Simulation summary

## NaHgPS4 (space group I-4)
HISS results
calculated band gap Eg: 3.9 eV

## CaMgGe (space group Pnma), (001) surface, 16.6 Å film
hybrid DFT (HSE06) results
calculated band gap Eg: 0.4 eV